Simulation summary

Task: estimate the DFT (PBEsol) result for L12 Rh3Ta (shear strain of +2.25% between the [110] and [001] directions).
Answer: lowest optical phonon at the zone centre (negative if imaginary) 121.9 cm⁻¹

Task: estimate the N12 result for BeZnSi2As4 (I-4).
Answer: elastic constant C13 56.82 GPa, elastic constant C33 134.9 GPa, elastic constant C44 69.45 GPa, Poisson's ratio (Hill average) 0.227, longitudinal speed of sound in a polycrystal 5.849 km/s and transverse speed of sound in a polycrystal 3.476 km/s

Q: What does r2SCAN meta-GGA give for MgZn4Se5 (I-4m2) (-3% biaxial strain in the (001) plane)?
A: The strain normal to the (001) plane is 3.463 %.

Q: What does r²SCAN+rVV10 give for Hf3P4V (P3m1)?
A: The density of states within about 0.2 eV of the Fermi level is 0.449 states/eV per atom, the spin polarisation near the Fermi level is 39.00 % and the largest spin moment on one atom is 1.687 μB.

Task: estimate the DFT (PBEsol) result for CoGaPdSc (F-43m) (remark: not the ground state; without LO-TO splitting).
Answer: highest zone-center phonon 262 cm⁻¹

Q: What does vdW-DF3-opt1 give for CsMg4PAs2 (P4/mmm) (+2% biaxial strain in the (100) plane)?
A: The lowest optical phonon at the zone centre (negative if imaginary) is 39.52 cm⁻¹.

Task: estimate the PET-MAD-S 1.6 (machine-learned potential) result for BeHg2Zn2S5 (R3m) (remark: without LO-TO splitting).
Answer: highest zone-center phonon 617 cm⁻¹

Task: estimate the rev-vdW-DF2 result for Ti3Sn (Pm-3n).
Answer: volume 17.7 Å³ per atom

Task: estimate the HSE06 hybrid DFT result for SrCaAuAg (F-43m).
Answer: volume 27.4 Å³ per atom

Q: What does DFT (PBEsol) give for F6SnSr (Fm-3m) (remark: doubtful)?
A: The hole mass (harmonic mean over directions) is 5.807 m_e.

Task: estimate the MACE-MPA-0 (machine-learned potential) result for AlNbO4 (I41md).
Answer: volume 10.7 Å³ per atom

Task: estimate the HSE06 hybrid DFT result for Ga2MgS2SeTe (P1).
Answer: computed band gap 2.87 eV

Q: What does HISS give for Mo3N (R-3c)?
A: The computed band gap is 0.00 eV.

Q: What does DFT-LDA give for CdHgSe2 (R3m)?
A: The lowest optical phonon at the zone centre (negative if imaginary) is 17.34 cm⁻¹.

Task: estimate the r2SCAN meta-GGA result for Hf3N2S2Zr (P3m1) (at the lattice parameters of Hf3ZrC2S2).
Answer: mean distance to the nearest neighbour 2.372 Å and mean distance from the N site to its 6 nearest neighbours 2.281 Å

Q: What does DD-RSH-CAM give for MgO6TeZr (P312)?
A: The computed band gap is 5.98 eV.

Task: estimate the optB88-vdW result for AlIrTiW (F-43m).
Answer: magnetic moment 0.10 μB per atom

Task: estimate the r2SCAN meta-GGA result for CdIn2SiN4 (I-42m) (at 10 GPa) (remark: without LO-TO splitting).
Answer: highest zone-center phonon 842 cm⁻¹

Q: What does DFT (PBEsol) give for Hf2InN (P63/mmc)?
A: The lowest optical phonon at the zone centre (negative if imaginary) is 50.49 cm⁻¹, the resistivity from phonons at 300 K (in the basal plane) is 22.19 μΩ cm, the resistivity from phonons at 300 K (along c) is 25.33 μΩ cm, the electron-phonon coupling constant λ is 0.330 and the electrons' mean free path at 300 K is 8.392 nm.

Task: estimate the r²SCAN+D3(BJ)-ATM result for CdGeNa2Se4 (I-4).
Answer: mean electronic relative permittivity 4.862, long-wavelength refractive index (mean over directions) 2.205 and birefringence (extraordinary less ordinary index) 0.029

Q: What does MS0 give for KNaS (P4/nmm)?
A: The computed band gap is 3.44 eV.

Task: estimate the r2SCAN meta-GGA result for CaAu5 (F-43m).
Answer: volume 19.7 Å³ per atom

Q: What does HSE06 hybrid DFT give for M-fergusonite LuNbO4 (biaxially strained by +1% in the (001) plane)?
A: The longest distance from O to its first shell of neighbours is 1.900 Å and the strain normal to the (001) plane is -0.929 %.

Task: estimate the evGW@r²SCAN result for LiS2Y (P4/mmm).
Answer: computed smallest direct gap 2.365 eV

Task: estimate the SevenNet-l3i5 (machine-learned potential) result for Al4IrTi (Cmmm).
Answer: bulk modulus 107 GPa

Task: estimate the r2SCAN meta-GGA result for Sn2HfSiO8 (C2/m).
Answer: electron effective mass 0.32 electron masses

Q: What does GAM give for AlNiRuSc (F-43m)?
A: The formation energy is -0.56 eV per atom.

Q: What does DFT-LDA give for double perovskite AlNbO6Sr2 (remark: doubtful: it includes the strain energy of another functional's geometry)?
A: The formation energy is -3.42 eV per atom.

Q: What does DFT (PBEsol) give for CS3Sc4 (Cmmm)?
A: The density of states within about 0.2 eV of the Fermi level is 0.315 states/eV per atom, the shear modulus (Hill average) is 82.75 GPa, the Young's modulus (Hill average) is 201.3 GPa, the Poisson's ratio (Hill average) is 0.216, the longitudinal speed of sound in a polycrystal is 7.814 km/s and the transverse speed of sound in a polycrystal is 4.700 km/s.

Q: What does r2SCAN meta-GGA give for AlB4N5 (R3m) (biaxially strained by -1% in the (0001) plane)?
A: The lattice constant a is 2.645 Å, the lattice constant c is 32.93 Å, the density is 3.502 g/cm³, the mean distance to the nearest neighbour is 1.568 Å, the shortest distance from Al to its first shell of neighbours is 1.730 Å and the longest distance from Al to its first shell of neighbours is 1.883 Å.

Task: estimate the DFT-LDA result for Cu2P2Zr (P-3m1).
Answer: density of states within about 0.2 eV of the Fermi level 0.147 states/eV per atom

Q: What does PET-OMAD-S+D3(BJ) (machine-learned potential) give for MgSeTe2Zn2 (Imm2)?
A: The volume is 26.5 Å³ per atom.